According to PBE+D3(BJ), a two-dimensional structure of CuSr2O2I2 (I4/mmm) (1L nanosheet) has a mean nearest-neighbour distance of 2.563 Å, a geometric thickness (center to center of the outermost atoms) of 6.822 Å and a unit cell dimension a of 4.025 Å.
According to PET-MAD-S 1.6 (machine-learned potential), Co2AgNaO4 (C2/m) has a bulk elastic modulus of 168 GPa.
At the MACE-MPA-0 (machine-learned potential) level, Zr2Hf3C2N3 (R3m) shows an enthalpy of formation of -1.50 eV/atom.
According to r2SCAN+D3(BJ), the point defect Br_Cl (1-fold site) in ZrCl4 (P-1) (site fraction 1/24) has a calculated widest gap in the density of states around EF of 3.664 eV and a calculated ε(lowest unoccupied) − ε(highest occupied) of 3.664 eV.